Calculated properties

- hexagonal Fe3Ge2 (P-6m2), Al atom occupying a Fe lattice site (next to 6 Fe and 5 Ge), 16.7% Al: GGA-PBEsol electronic DOS in a window of about ±0.4 eV centered on the Fermi energy 0.762 states/eV per atom, spin polarization around the Fermi energy -27.48 %, net spin magnetisation per cell 7.538 μ_B, highest spin magnetic moment among all atomic sites 2.241 μ_B
- rhombohedral Zr4C3N (R-3m), P atom occupying a C lattice site (site 2 of 2), 1 in 12: GGA-PBEsol electronic DOS in a window of about ±0.4 eV centered on the Fermi energy 0.221 states/eV per atom
- TaMoC2 (P-6m2): r²SCAN electronic DOS in a window of about ±0.4 eV centered on the Fermi energy 0.482 states/eV per atom
- PtAu (R-3m), neutral Au-on-Pt antisite, 32-atom cell: r²SCAN electronic DOS in a window of about ±0.4 eV centered on the Fermi energy 0.581 states/eV per atom
- B82-Zr2Al (P63/mmc): GGA-PBEsol electronic DOS in a window of about ±0.4 eV centered on the Fermi energy 0.919 states/eV per atom
- rhombohedral Mn2CoNiSb2 (R3m), Pb atom occupying a Sb lattice site (next to 3 Co and 1 Ni), 1 in 8: LDA electronic DOS in a window of about ±0.4 eV centered on the Fermi energy 0.491 states/eV per atom, spin polarization around the Fermi energy 62.92 %, net spin magnetisation per cell 27.25 μ_B, highest spin magnetic moment among all atomic sites 3.716 μ_B
- NbNBr (P3m1): PBE+D3(BJ) electronic DOS in a window of about ±0.4 eV centered on the Fermi energy 0.476 states/eV per atom
- orthorhombic TiCoNi2Al2 (Amm2), neutral Ni vacancy (next to 6 Al, 2 Co, 4 Ni and 2 Ti), 24-atom cell: GGA-PBE electronic DOS in a window of about ±0.4 eV centered on the Fermi energy 0.642 states/eV per atom
- MAX-phase Mo2GaC, W atom occupying a Mo lattice site, 25% W: GGA-PBE electronic DOS in a window of about ±0.4 eV centered on the Fermi energy 0.584 states/eV per atom
- trigonal Ni2In3 (P-3m1), neutral In vacancy (6-fold site), 30-atom cell: GGA-PBE electronic DOS in a window of about ±0.4 eV centered on the Fermi energy 0.427 states/eV per atom
- testibiopalladite (PdSbTe): GGA-PBE electronic DOS in a window of about ±0.4 eV centered on the Fermi energy 0.450 states/eV per atom
- monoclinic Al4HfZrC5 (Cm), N atom occupying a C lattice site (site 5 of 5), 1 in 15: rev-vdW-DF2 electronic DOS in a window of about ±0.4 eV centered on the Fermi energy 0.127 states/eV per atom